First-principles data

[DFT-PBE] TaTi3Si4 [Pmmm], neutral Ti-on-Si antisite (site 1 of 2), 32-atom cell: D(E) averaged from about 0.4 eV below to about 0.4 eV above EF = 0.643 states/eV per atom
[MS2] TaWMo2N4 [P3m1]: D(E) averaged from about 0.4 eV below to about 0.4 eV above EF = 0.336 states/eV per atom
[MACE-MPA-0+D3(BJ) (machine-learned potential)] ordered In0.5Ga0.5Se [P-3m1]: lowest zone-center optical phonon frequency (negative if imaginary) = 20.51 1/cm
[rSCAN] In2Ga3As5 [Imm2], (100) surface, 8.4 Å film: computed Eg^dir = 1.236 eV [experimental value: Ga0.6In0.4As (alloy, F-43m): band gap 0.9 eV (polycrystal, direct, n-type, extrapolated to 0 K, optical absorption)]
[HSE06@PBE] zinc-blende Si0.5Ge0.5 (110) surface, film thickness: 9.8 Å, termination: H: computed Eg^dir = 1.674 eV
[DFT-PBE] SnC (11-20) surface [P3m1], 3.6 Å thick layer: ionization energy = 4.05 eV
[DFT (LDA)] α-GeSe [Pnma]: ΔHf = -0.23 eV/atom [experimental value: formation enthalpy -50.3 kJ/mol (298.15 K)]
[DFT-PBEsol] Al2Cu (001) surface [P2/m], 19.7 Å thick layer: specific surface energy = 1.10 J m-2
[DFT-PBEsol] YTi2S4I (101) surface [P4/mmm], 4.1 Å thick layer: average distance from each atom to its closest neighbor = 2.396 Å, extent of the slab's atomic coordinates along the surface normal = 2.553 Å, smallest interatomic separation = 2.224 Å
[HSE06@PBE] GeSi2O6 [C2]: computed E_gap = 6.49 eV
[DFT-PBE] Li4SbVO6 [C2]: cell parameter a = 5.271 Å, b-axis lattice constant = 9.009 Å, lattice constant c = 5.210 Å, crystal density = 4.243 g/cm³, average distance from each atom to its closest neighbor = 2.047 Å, average distance from Sb to its 6 nearest neighbors = 2.035 Å
[r2SCAN+D4] Sb4SSe2Te3 [Cm], sheet, 3 layers (remark: doubtful): EA = 4.84 eV
[optB86b-vdW] Cd3SeS2 (100) surface [Imm2], 10.4 Å thick layer (remark: doubtful: it includes the strain energy of another functional's geometry): specific surface energy = 0.50 J m-2
[DFT (r2SCAN)] Ga2Al2SbAs3 [C2], Cd substituting for Al (next to 4 As), 1 in 12 (remark: doubtful: it includes the strain energy of another functional's geometry): energy of substitution = 1.10 eV
[DFT-PBEsol] BiSbSTe2 [Cm]: ΔHf = -0.21 eV/atom
[DFT (r2SCAN)] ReO3 [P6_322], vanadium atom occupying a Re lattice site, +1.5% (0001) epitaxial strain, dopant fraction 1/6: D(E) averaged from about 0.4 eV below to about 0.4 eV above EF = 0.263 states/eV per atom
[DFT-PBEsol] Mg4Ge2SnSiN8 [P1]: average volume per atom = 12.0 Å³/atom
[PET-MAD-S 1.6 (machine-learned potential)] Sn2CdSeTe2 [P3m1], P atom occupying a Se lattice site (P_Se), 1 out of 4: energy of substitution = 1.24 eV
[DFT-PBEsol] TiCrC2 (11-20) surface [R-3m], 8.8 Å thick layer: work function = 4.47 eV
[PET-OMat-S (machine-learned potential)] Ni (111) surface [Fm-3m], 10.2 Å thick layer: specific surface energy = 2.05 J m-2 [experimental value: Ni (Fm-3m): mean surface energy 2.28 J/m² (crystal-vapor)]
[DFT (r2SCAN)] SnPt2S2Se4 [C2], two-dimensional crystal, layer count 1 (remark: doubtful: it includes the strain energy of another functional's geometry): ΔHf = -0.47 eV/atom
[DFT-PBEsol] LaIrP [I41md], (110) surface, 4.4 Å film: average distance from each atom to its closest neighbor = 2.443 Å, extent of the slab's atomic coordinates along the surface normal = 3.004 Å, smallest interatomic separation = 2.211 Å
[DFT (LDA)] MgZnO2 [P-4m2]: average volume per atom = 11.6 Å³/atom
[DFT-PBE] Sc6InGa2N9 [P-31m]: ΔHf = -1.20 eV/atom
[MACE-MPA-0 (machine-learned potential)] Cd2GaTaP4 [Pmm2], Mg substituting for Ga, 1 in 4: energy of substitution = 0.33 eV
[r2SCAN+rVV10] CoPtGeSi (100) surface [Pmn2_1], 8.7 Å thick layer (remark: doubtful: it includes the strain energy of another functional's geometry): specific surface energy = 2.17 J m-2
[DFT-PBEsol] PdSn4 [Ccce]: D(E) averaged from about 0.4 eV below to about 0.4 eV above EF = 0.382 states/eV per atom, maximum zone-centre phonon frequency ω_max of the modelled cell = 165.6 1/cm
[DFT-PBEsol] MnFeNi2 [I-4m2] (remark: not the ground state): total magnetic moment per atom = 0.55 μ_B/atom
[revPBE+D3(BJ)] InSbSeTe2 [R3m], sheet, 3 layers (remark: doubtful): EA = 4.80 eV
[LAK] Na4SSe [P4/mmm], (101) surface, 11.5 Å film: ionization energy = 4.27 eV
[HSE06@PBE] B2 KCl (110) surface, 16.3 Å thick layer: computed E_gap = 5.48 eV [experimental value: bulk KCl (Fm-3m): band gap 8.69 eV]
[DFT-PBE] BiSbSeSTe, sheet (remark: doubtful: it includes the strain energy of another functional's geometry): mixing energy relative to isostructural BiSbSe2Te and BiSbS2Te sheets = -0.864 meV atom⁻¹